Calculated properties

- S5 Se1 Sn1 Ti2 (space group P3m1, #156): r²SCAN+rVV10 density 3.961 g cm⁻³, mean distance to the closest neighbouring atom 2.484 Å, lattice parameter a 3.525 Å, unit-cell parameter c 17.68 Å, mean distance between the tin site and the 6 closest atoms 2.535 Å
- Ge1 Pt1 Si1 (space group P4/nmm, #129): PBEsol DOS within ~0.2 eV of EF 0.366 states/eV per atom, shear modulus (VRH average) 15.64 GPa, Young's modulus E in the Hill approximation 45.28 GPa, elastic stiffness c11 171.0 GPa, elastic stiffness c12 131.6 GPa, elastic stiffness c13 129.7 GPa
- chromium nitride (space group P-6m2, #187), at the lattice parameters of MoN: PBEsol DOS within ~0.2 eV of EF 0.884 states/eV per atom, ⟨vF⟩ 2.736 10⁵ m/s, spin polarization near the Fermi level -7.49 %, largest local magnetic moment (spin contribution) 0.294 μB; vs measured: unstrained CrN (phase not stated): ordered moment 2.4 μB (for Cr, 77 K)
- Al1 Mo1 Si1 (space group Fdd2, #43): r²SCAN+SOC DOS within ~0.2 eV of EF 0.548 states/eV per atom
- ScZn2 (space group P6/mmm): PBEsol lattice parameter a 4.291 Å, unit-cell parameter c 3.136 Å, density 5.837 g cm⁻³, mean distance to the closest neighbouring atom 2.629 Å
- Al1 Nb2 V3 (space group R-3m, #166), (11-20)-plane biaxial strain: +2.4%: PET-OMAD-S (machine-learned potential) cell volume per atom 15.2 Å^3/atom
- Ba1 Ge6 Pt2 Sr1 (space group Amm2, #38), uniaxially strained by -1% along [001]: r²SCAN (remark: without LO-TO splitting) ω_max(Γ) 232 cm⁻¹
- Cd3 S1 Se3 Te1 Zn2 (space group Cm, #8), uniaxially strained by +1% along [010]: Stillinger-Weber (force field) (remark: without LO-TO splitting) ω_max(Γ) 403 cm⁻¹